Computed values

At the r2SCAN+U level, CrScCa2O6 (space group P2_1/c, no. 14) shows an elastic constant (C11) of 267 GPa, an elastic constant (C12) of 131 GPa, an elastic constant (C13) of 115 GPa, an elastic constant (C22) of 278 GPa, an elastic constant (C23) of 108 GPa and an elastic constant (C33) of 282 GPa.
According to r2SCAN, SnAg7Se6 (space group R3, no. 146) has a formation energy of -0.13 eV per atom.